Calculated properties

[r2SCAN+rVV10] SnNiSe (space group P213, cubic): mass density = 7.75 g/cm3, formation energy ΔEcp relative to the most competing phases = 12 meV/atom, cohesive energy (E_coh) = 4.08 eV/atom, D(EF) = 0.19 per eV per atom
[r2SCAN] ThBeB3 (space group P4/mbm): mass density = 7.54 g/cm3, formation energy ΔEcp relative to the most competing phases = 39 meV/atom, cohesive energy (E_coh) = 6.15 eV/atom, D(EF) = 0.16 per eV per atom
[revTPSS] BaNaK4 (space group P4mm, tetragonal): mass density = 1.32 g/cm3, D(EF) = 0.90 per eV per atom
[r2SCAN+U] alpha-copper niobate: mass density = 5.57 g/cm3, formation energy ΔEcp relative to the most competing phases = -8 meV/atom [observed: CuNb2O6 (phase not stated): density = 5.6 g/cm³]
[r2SCAN] V7Fe9Sb8 (space group F-43m): mass density = 7.42 g/cm3, formation energy ΔEcp relative to the most competing phases = 98 meV/atom, cohesive energy (E_coh) = 4.03 eV/atom, D(EF) = 0.66 per eV per atom
[r2SCAN] Ag3Au3Ge4Si6P12 (space group R3m): mass density = 5.48 g/cm3, formation energy ΔEcp relative to the most competing phases = 13 meV/atom, cohesive energy (E_coh) = 3.84 eV/atom
[r2SCAN] Ag5Mn4Ga5CrTe15 (space group Cm): mass density = 5.51 g/cm3, formation energy ΔEcp relative to the most competing phases = 47 meV/atom, cohesive energy (E_coh) = 3.01 eV/atom
[r2SCAN+U] Cu2SrO3 (space group Cmmm, orthorhombic): mass density = 5.50 g/cm3, formation energy ΔEcp relative to the most competing phases = 10 meV/atom
[r2SCAN] MoNb4ScB12 (space group P6/mmm, hexagonal): mass density = 6.41 g/cm3, formation energy ΔEcp relative to the most competing phases = 51 meV/atom, cohesive energy (E_coh) = 6.83 eV/atom, D(EF) = 0.32 per eV per atom
[r2SCAN] Nb10Ta5Ba2O32 (space group P1, triclinic): mass density = 6.96 g/cm3, formation energy ΔEcp relative to the most competing phases = -2 meV/atom, cohesive energy (E_coh) = 7.03 eV/atom, D(EF) = 0.20 per eV per atom
[r2SCAN] alpha-tin monoxide (space group P4/nmm, tetragonal): mass density = 6.25 g/cm3, formation energy ΔEcp relative to the most competing phases = 41 meV/atom, cohesive energy (E_coh) = 4.41 eV/atom [observed: density = 6.446 g/cm³ (tetragonal), cohesive energy = 837.1 kJ/mol (atomisation enthalpy at 298 K)]
[r2SCAN] ZnGeO3 (space group Pca21): mass density = 6.59 g/cm3, formation energy ΔEcp relative to the most competing phases = 93 meV/atom, cohesive energy (E_coh) = 4.45 eV/atom
[PBEsol] In2AuLa6 (space group P-62m, hexagonal): mass density = 7.69 g/cm3, formation energy ΔEcp relative to the most competing phases = 28 meV/atom, D(EF) = 1.19 per eV per atom
[r2SCAN] SnZnRb2Se4 (space group I-42m, tetragonal): mass density = 4.69 g/cm3, formation energy ΔEcp relative to the most competing phases = 12 meV/atom, cohesive energy (E_coh) = 3.04 eV/atom
[r2SCAN] WTaO3F3 (space group R3m, rhombohedral): mass density = 6.36 g/cm3, formation energy ΔEcp relative to the most competing phases = 104 meV/atom, cohesive energy (E_coh) = 6.21 eV/atom, D(EF) = 0.22 per eV per atom
[r2SCAN] GaGe8As (space group R3m, rhombohedral): mass density = 5.27 g/cm3, formation energy ΔEcp relative to the most competing phases = 17 meV/atom, cohesive energy (E_coh) = 3.75 eV/atom